Computed values

GaCo3, thin film exposing the (100) face, t ≈ 7 Å, outermost Ga atoms replaced with In by GGA-PBEsol -> net moment 1.1 μB/atom
4H-NbSe2 (P-6m2), Zn substituting for Nb (site 2 of 3), 1 in 12 by DFT-LDA -> density of states within about 0.4 eV of the Fermi level 0.768 states/eV per atom
Zn2NiSc3(110) surface (P4/mmm, No. 123), d_slab = 9.1 Å by BEEF-vdW -> work function 3.8 eV
Ni6Ru8IrCu (C2/m, No. 12) by HSE -> energy of formation 0.3 eV/atom
MgCrAlO4 (Imma) by PBEsol+DMFT -> largest lasting moment of a d shell in the paramagnet 2.904 μB, largest instantaneous moment of a d shell 3.030 μB
Sc2Pd8Te (P4/mmm), Se substituting for Te, 1 in 4 by GGA-PBEsol -> density of states within about 0.4 eV of the Fermi level 0.305 states/eV per atom
SnPd2Ca(100) surface (Pna21, No. 33), d_slab = 3.7 Å by GGA-PBEsol -> work function 3.3 eV
RuIn2 (P4/mmm) by vdW-DF3-opt2 -> density of states within about 0.4 eV of the Fermi level 0.483 states/eV per atom
TiRh3 (Pm-3m), Fe substituting for Ti, 1 in 8 by SOGGA (remark: doubtful: it includes the strain energy of another functional's geometry) -> substitution energy 2.5 eV
stannite-type ZnCu2GeSe4, Al dopant on a Cu site, sublattice concentration 1/10 by r²SCAN -> substitution energy 0.1 eV
Al3Ir(001) surface (Cmcm, No. 63), d_slab = 12.7 Å by r²SCAN -> density of states within about 0.2 eV of the Fermi level 0.362 states/eV per atom
Ti3W4, (0001) film, about 13 Å thick ({111} on the underlying cubic axes), with Ta for the outermost W by HSE -> work function 3.7 eV
La5NS4 (I4/mmm, No. 139) by PET-OMat-S (machine-learned potential) (remark: without LO-TO splitting) -> top optical phonon 277 cm-1
CdTe (Pmmn, No. 59) by r²SCAN -> lattice constant a 4.627 Å, lattice constant b 14.34 Å, lattice constant c 6.915 Å
AuAg2RbSe2 (C2/m, No. 12) by vdW-DF (remark: doubtful: it relaxed to a cell whose proportions differ from the given one's by over 8%) -> volume 31 Å³/atom
ordered In0.2Ga0.8As0.6Sb0.4(11-20) surface (R3m, No. 160), d_slab = 8.4 Å by r²SCAN -> electron affinity 3.9 eV
Os2AlInO8 (P-1) by MACE-MPA-0 (machine-learned potential) -> shear modulus (Hill average) 77.54 GPa, Young's modulus (Hill average) 204.4 GPa, highest zone-centre vibration of the computed cell 670.2 cm⁻¹, energy of mixing from OsAlO4 and OsInO4 in the P21/c structure 27.85 meV/atom, Poisson's ratio (Hill average) 0.318, longitudinal speed of sound in a polycrystal 5.993 km/s
FeBe12 (I4/mmm, No. 139), neutral Fe vacancy, supercell of 52 atoms, under beryllium-rich conditions by GGA-PBEsol -> defect formation energy 2.5 eV
Ca3InO (Pm-3m), neutral O vacancy, 35-atom cell by HISS -> density of states within about 0.4 eV of the Fermi level 0.477 states/eV per atom
A15 Mo3Si (Pm-3n), Zn substituting for Mo, 1 in 24 by GGA-PBEsol -> density of states within about 0.4 eV of the Fermi level 0.502 states/eV per atom
ordered K2.5Li0.5As (R-3m, No. 166) by HSE -> mean electron mass 0.17 m_e
LiSn3BiTe5, (11-20) film, about 9 Å thick (on the ordered crystal's own axes) by HSE03 -> ionization energy 4.7 eV
InHgAsSe (R3m, No. 160), Cd dopant on an In site, sublattice concentration 1/7 by HSE (remark: doubtful: it includes the strain energy of another functional's geometry) -> substitution energy 1.2 eV
ZrTeSe4 (P2/m, No. 10), isolated sheet, thickness of 2 layers by rev-vdW-DF2 -> cleavage energy 0.3 J/m2